Calculated properties

At the r2SCAN+rVV10 level, the reaction SiH2Cl* → SiHCl* + H* (decomposition of an adsorbed fragment; the group's H moves to a surface Si atom that is two bonds from its site) at the two atoms of one dimer (Si-SiH2Cl and Si-Cl) on otherwise clean Si(001)-2×1, strained by +1.5% in its plane (2.44 nm² cell) (remark: a bare dimer is flat rather than buckled in some state; a ligand bridges two atoms, which the equation doesn't show; a state may be no true minimum; its electronic state is in doubt; on this stretched face a flat dimer may be lower; the reference surface relaxed to a lower form) shows a length of the new H-Si bond in the product of 1.49 Å.